DFT results

HSE06 (partly with r2SCAN force constants) + T-matrix predicts that Mn$_{Si}$ in 4H-SiC (4H, site Si_k, q = -2, 2S = 5) (remark: not checked against measurements; the defect's scattering is probably a little low; a charged defect's resonance can depend on the cell's size; leaves out scattering by the defect's spin or reorientation) has a lowest resonant phonon-scattering frequency, sharp or broad, from the scattering phase shifts of 5.6 THz.
r2SCAN + T-matrix gives Cr$_{Al}$ in wurtzite AlN in P6$_{3}$mc (defect charge -1, spin magnetic moment 4 μ$_{B}$) (remark: not checked against measurements; the defect's scattering is probably a little low; a charged defect's resonance can depend on the cell's size; leaves out scattering by the defect's spin or reorientation) a lowest resonant phonon-scattering frequency, sharp or broad, from the scattering phase shifts of 3.4 THz.
r2SCAN + T-matrix predicts that Ru$_{B}$ in BN in F$\bar{4}$3m (q = +1) (remark: not checked against measurements; the defect's scattering is probably a little low; a charged defect's resonance can depend on the cell's size) has a lowest resonant phonon-scattering frequency, sharp or broad, from the scattering phase shifts of 5.2 THz.